First-principles data

Ba2Zn4AlSn3 (space group C222, #21), Cu_{Zn} (site 2 of 3), 1/12 substitution | r²SCAN+rVV10 | DOS within ~0.4 eV of EF: 0.300 states/eV per atom
Ti3Al (space group Pm-3n), Cd substituting for Al, 1 in 8 | OFR2 | DOS within ~0.4 eV of EF: 1.398 states/eV per atom
La3Cu4P4 (space group Immm, #71) | WC | DOS within ~0.4 eV of EF: 0.386 states/eV per atom
Gd6BiO12 (space group R-3, #148) | DFT (PBEsol) | DOS within ~0.4 eV of EF: 0.282 states/eV per atom | spin polarization near the Fermi level: 94.78 % | largest atomic spin magnetic moment: 6.801 μ_B
β-nickel monoaluminide, Hf_{Al}, 6.25% Hf substitution | DFT (PBEsol) | DOS within ~0.4 eV of EF: 0.442 states/eV per atom
Hf3ZrSe6 (space group R-3) | DFT (PBEsol) | DOS within ~0.4 eV of EF: 0.449 states/eV per atom | E_mix (ref. Hf2Se3 and Zr2Se3, both R-3): 1.981 meV per atom
Mg4In3 (space group P63/m) | HSE06 hybrid DFT | DOS within ~0.4 eV of EF: 0.359 states/eV per atom
ScRuGa5 (space group P4/mmm, #123) | vdW-DF-cx | DOS within ~0.4 eV of EF: 0.367 states/eV per atom
Hf3S3Se2Te (space group P3m1), Sb substituting for Te, 1 in 4 | r²SCAN+D3(BJ) | DOS within ~0.4 eV of EF: 0.152 states/eV per atom
MgCo (space group Fd-3m, #227), Co_{i}[0], 24-atom supercell | DFT (PBEsol) | DOS within ~0.4 eV of EF: 0.991 states/eV per atom | spin polarization near the Fermi level: -43.46 % | net spin magnetisation per cell: 13.51 μ_B | largest atomic spin magnetic moment: 1.497 μ_B
Y3Au2Al7 (space group R-3m, #166), Li_{Au}, 16.7% Li substitution | WC | DOS within ~0.4 eV of EF: 0.377 states/eV per atom
La2Ru2Zn (space group C2/m, #12), Zn_{i}[0], 30-atom supercell | optPBE-vdW | DOS within ~0.4 eV of EF: 0.673 states/eV per atom
Ti2Ag (space group I4/mmm, #139), Cd_{Ti}, 1/18 substitution | HSE06 hybrid DFT | DOS within ~0.4 eV of EF: 0.431 states/eV per atom
Rh2Ni5Al7 (space group P2/m, #10), Rh_{Al}[0] (site 4 of 4), 28-atom supercell | DFT (PBEsol) | DOS within ~0.4 eV of EF: 0.521 states/eV per atom
ScMn2Al4 (space group I4/mmm, #139) | HSE06 hybrid DFT | DOS within ~0.4 eV of EF: 0.347 states/eV per atom | spin polarization near the Fermi level: -30.84 % | largest atomic spin magnetic moment: 3.523 μ_B
ZnWF6 (space group R-3) | LDA+U | DOS within ~0.4 eV of EF: 1.010 states/eV per atom
V3C (space group Cmcm, #63), O_{C}, 1/6 substitution | r²SCAN+rVV10 | DOS within ~0.4 eV of EF: 0.523 states/eV per atom
CaCo3B2 (space group P6/mmm, #191), Lu_{Ca}, 1/6 substitution | r2SCAN meta-GGA | DOS within ~0.4 eV of EF: 0.403 states/eV per atom
Sr2AuIn3 (space group Cm, #8), V_{In}[0] (site 2 of 3), 24-atom supercell | HSE06 hybrid DFT | DOS within ~0.4 eV of EF: 0.444 states/eV per atom
rocksalt lutetium bismuthide | revTPSS | DOS within ~0.4 eV of EF: 0.175 states/eV per atom
ZrCo4Pd (space group F-43m, #216), V_{Pd}[0], 24-atom supercell | r²SCAN+rVV10 | DOS within ~0.4 eV of EF: 0.894 states/eV per atom | spin polarization near the Fermi level: -61.02 % | net spin magnetisation per cell: 24.06 μ_B | largest atomic spin magnetic moment: 1.823 μ_B
Y2PdGe2 (space group P4/mbm), neutral Y vacancy, 30-atom cell | HSE06 hybrid DFT | DOS within ~0.4 eV of EF: 0.451 states/eV per atom
niobium diselenide (space group P63/mmc, #194) | MGGAC | DOS within ~0.4 eV of EF: 0.606 states/eV per atom
MgZrAuAg (space group F-43m, #216) | r2SCAN meta-GGA | DOS within ~0.4 eV of EF: 0.454 states/eV per atom